Calculated properties

At the r²SCAN level, Cl trapped at a vacancy in W [Pm-3n] (the lowest of the inequivalent W sites, Cl next to 8 W) shows a minimum Cl-W distance of 2.46 angstrom and a d(Cl–V_W) with the vacancy at the nearest ideal W site of 0.72 angstrom.